PBE predicts that Cs3Bi2I6Cl3 in P-3m1, trigonal has a total magnetic moment per atom of 0.00 μ_B/atom.
r²SCAN gives ScPtSn in P-62m, hexagonal a total magnetic moment per atom of 0.00 μ_B/atom.
r²SCAN gives BaSi2O5 in Pmn21, orthorhombic a total magnetic moment per atom of 0.00 μ_B/atom.
r²SCAN gives Th2CoAuPb2 in I-42d, tetragonal a total magnetic moment per atom of 0.00 μ_B/atom.
r²SCAN predicts that Na3(HPO4)(H2PO4) in P1, triclinic has a total magnetic moment per atom of 0.00 μ_B/atom.
r²SCAN gives Na5Fe3O8 in C2/m a total magnetic moment per atom of 0.00 μ_B/atom.
r²SCAN gives Li2SiO3 in C2/c, monoclinic a total magnetic moment per atom of 0.00 μ_B/atom.
r2SCAN+rVV10 predicts that K2ZnSnSe4 in I-42m, tetragonal has a total magnetic moment per atom of 0.00 μ_B/atom.
r²SCAN gives La4Mg2PdAl3 in Immm, orthorhombic a total magnetic moment per atom of 0.00 μ_B/atom.
PBE predicts that RbVTe2 in R-3m has a total magnetic moment per atom of 0.50 μ_B/atom.
r²SCAN gives Gd3Co13Ni2 in P6/mmm, hexagonal a total magnetic moment per atom of 0.00 μ_B/atom.
r²SCAN predicts that Zr3Pt2Be in Fd-3m, cubic (remark: the magnetic order is undecided) has a total magnetic moment per atom of 0.00 μ_B/atom.